Calculated properties

* H3O⁺-assisted cleavage of the Si–N bond of SiH(OH)2-NHSiH3 (a Si3N4 model cluster) by HF in water, 3 extra explicit H2O, [preassociated etchant] = 1 M, associative mechanism: ωB97M-V/SMD//B3LYP-D4 (remark: this method missed its lab check) electronic energy ΔE of the prereaction complex referenced to the free reactants -55.5 kJ/mol, ΔEel(separated reactants → TS1, Si–F formation + H transfer) -47.5 kJ/mol, electronic energy of the adduct intermediate relative to the separated reactants -109.2 kJ/mol, electronic energy change from the isolated reactants to transition state 2 (Si-N bond dissociation) -89.5 kJ/mol, electronic energy of the post-reaction complex with respect to the separated reactants -141.2 kJ/mol
* bixbyite In2O3, Bi_In, In site type: 6 × O at mean 2.19 Å, spin polarization 1 μB at q = +1 and 0 μB at q = 0: HISS (remark: such values missed their lab check) Eem for electron capture at q = +1 (vertical, if radiative) 0.47 eV, vertical defect-to-conduction-band transition energy, initial charge 0 2.30 eV